{"compound": "gaseous IrOBr4", "system": "name: tetrabromooxoiridium", "method": "r²SCAN-D4//ωB97X-D3(BJ)", "remark": "not checked against measurements", "ionization energy (adiabatic, cation rearranged) [eV]": 9.41, "vertical electron affinity [eV]": 3.55, "EA_ad [eV]": 4.16, "vertical detachment energy of the anion [eV]": 4.34}
{"compound": "4H-SiC", "space_group": "P63mc", "system": "O on C's site next to a vacancy of C, 4H polytype, charge +1, spin 1/2, on the hexagonal site of C and the quasi-cubic site of C, about Cs symmetry, nucleus: Si with 2 C at 2.02 to 2.03 Å and 3 Si at 2.35 to 2.63 Å, 2.62 Å from the atom with the most spin", "method": "r²SCAN on HSE06 geometries", "remark": "the isotropic part lacks core polarization", "isotropic hyperfine interaction with the ²⁹Si nucleus [MHz]": 87.2, "²⁹Si anisotropic HFCC A_aniso (A∥ = A_iso + 2A_aniso) [MHz]": -8.76}
{"compound": "clean (111) surface of copper", "system": "reaction HfCp2Cl2 → C10H9Cl2Hf* + H* (by C-H scission; HfCp2Cl2 = dichlorobis(cyclopentadienyl)hafnium), slab cell with a surface area of 0.88 nm²", "method": "r²SCAN+rVV10", "C–H separation at the saddle point for the bond that breaks [Å]": 1.64, "lower bound on ν_imag of the transition state [cm-1]": 911, "zero-point energy correction to the transition-state energy relative to the separated reactants [eV]": -0.21}
{"compound": "wurtzite CdSe", "space_group": "P6_3mc, No. 186", "system": "Mo interstitial defect (Mo_{i})", "method": "DD-RSH-CAM", "remark": "a lower state may be missing; this method missed its lab check on levels", "spectral width of the emission at T = 300 K (e⁻ capture, initial q = +3) [eV]": 0.42}
{"compound": "gaseous TaCl(OH)⁺", "system": "cation of: chloro(hydroxo)tantalum", "method": "ωB97M-V//ωB97X-D3(BJ)", "2S+1 (ground state)": 3}
{"compound": "amorphous SiN:H network in which H makes up 20% of the atoms (Si44N62H26 cell)", "system": "one H2 molecule, lowest-energy interstitial site of one cell, centre 2.2 Å from the nearest pristine host atom, shortest nonbonded contact H···H 2.15 Å", "method": "r²SCAN+rVV10", "remark": "not checked against measurements; the glass is a bond-switching model", "dissolution energy (referenced to the free gas, negative if favorable) [eV]": 0.01, "ZPE term in the dissolution energy [eV]": 0.10}
{"compound": "hcp Ru bicrystal interface, asymmetric 37° grain boundary, plane pair (-1 -1 2 1)/(-1 1 0 0)", "method": "LAK + Landauer transport", "remark": "the same calculation in r2SCAN missed its lab check", "specific resistance [fΩ m²]": 0.869, "average probability that an electron coming from the (-1 -1 2 1) grain is reflected [%]": 58.3, "average probability that an electron coming from the (-1 1 0 0) grain is reflected [%]": 54.6, "area-normalised Landauer conductance, G/A [×10¹⁵ S/m²]": 0.6494}
{"compound": "lone tantalum adatom on suspended monolayer 1H-WS2 with one W and three of its coordinating S atoms missing, cut from the upper surface", "system": "at its adsorption site for approach from above, sheet supercell of 77 atoms", "method": "HSE06+rVV10 on r²SCAN+rVV10 geometries", "top filled electronic level, measured from the vacuum level on the side where the atom sits [eV]": -5.69, "lowest unoccupied level relative to vacuum on the atom side [eV]": -5.03}
{"compound": "gas-phase dissociation SnMe2Et⁻ → SnMe2⁻ + C2H5", "method": "ωB97M-V//ωB97X-D3(BJ)", "remark": "not checked against measurements", "0 K dissociation energy [eV]": 2.34}
{"compound": "β-Si3N4(0001) with 6.0 F and 6.0 NH per nm², after replacing 2.0 N per nm² by 3 F each", "system": "reaction N(surface) + 3/2 F2(g) → 3 F(surface) + 1/2 N2(g), 1.50 nm² cell", "method": "r²SCAN+rVV10", "remark": "not checked against measurements; a rebuilt layer, which a real surface needn't reach", "mean reaction energy between zero coverage and this coverage [eV]": -10.11}
{"compound": "a-TiO2 with an OH site density of 4.1 sites/nm²", "system": "reaction [C4H9S]* + Ru(EtCp)2 → EtCp* + [C4H9S]Ru(EtCp) (Ru(EtCp)2 = bis(ethylcyclopentadienyl)ruthenium) at a full inhibitor layer of butanethiol (bound by BuSH + OH* → C4H9S* + H2O; 2.7 per nm²), less one molecule per cell,, slab cell with a surface area of 1.46 nm²", "method": "HSE06-D3(BJ)//r²SCAN+rVV10", "remark": "not checked against measurements; one patch of a glass that a learned potential made", "reaction energy including product desorption, relative to the separated reactants [eV]": 1.69}
{"compound": "fcc-Rh(110) + 1 C adatom/cell", "system": "surface area per cell: 123 Å²", "method": "LAK + Boltzmann transport", "remark": "the same calculation in r2SCAN missed its lab check", "non-specularity 1 − p of electron scattering (0 if specular)": 0.626, "surface-scattering contribution to the resistivity–thickness product per surface, thick-film limit, averaged over current directions [μΩ cm nm]": 3.72, "resistivity increase due to surface scattering times film thickness, per surface, for thick films carrying current along [1-10] [μΩ cm nm]": 3.18, "resistivity increase due to surface scattering times film thickness, per surface, for thick films carrying current along [001] [μΩ cm nm]": 4.26, "diffuse electron scattering cross section per defect [Å²]": 12.7, "defect-induced increase in the resistivity-thickness product, scaled to a defect density of 1 nm⁻² [μΩ cm nm]": 0.75}